Task: estimate the r2SCAN+rVV10//rev-vdW-DF2 result for the formation of Ti(N(CH3)2)2Cl* and AlH2Cl* from Ti(N(CH3)2)2Cl2* and AlH2* on the Al termination of Al3Ti(110) (remark: the same calculation in rev-vdW-DF2 missed its lab check).
Answer: activation energy E_a (reference: reactants adsorbed separately) 0.53 eV

Task: estimate the RPBE result for C at the asymmetric 70° grain boundary (10 -6 -4 1)/(8 -6 -2 -9) in hcp Ru (lowest arrangement found, 7.94 solute atoms per nm²) (remark: not checked against measurements; the solute changed the boundary's structure).
Answer: average segregation energy per solute atom, referenced to the solute's most stable site in bulk Ru (negative = bound) -1.21 eV

Q: What does ωB97M-V//ωB97X-D3(BJ) give for gaseous SnMe3F (name: fluorotrimethyltin)?
A: The carbon 2p content of the orbital vacated by vertical electron removal is 67 %, the tin 5p content of the orbital vacated by vertical electron removal is 14 %, the fluorine 2p content of the orbital vacated by vertical electron removal is 7 %, the hydrogen 1s content of the orbital vacated by vertical electron removal is 6 % and the r_rms of the orbital vacated on vertical ionisation is 2.0 Å.

Q: What does ωB97M-V/C-PCM//B3LYP-D4 give for HCl attack on an In(OH)2(H2O)-SbH2 cluster representing InSb with In–Sb bond rupture in aqueous medium (3 extra explicit H2O, [preassociated etchant] = 1 M, via initial coordination of the entering group to the metal) (remark: this method missed its lab check; the metal has fewer neighbors than in many solids, so may react far more easily than its film; the metal may hold too few waters; ωB97M-V's barriers on metals are below measured ones)?
A: The Gibbs energy of activation at 25 °C taken as the largest increase from the reactants or any preceding minimum is 152.8 kJ/mol and the per-bond log10 TST rate (rate in s⁻¹) for 1 M preassociated etchant at T = 25 °C is -14.0.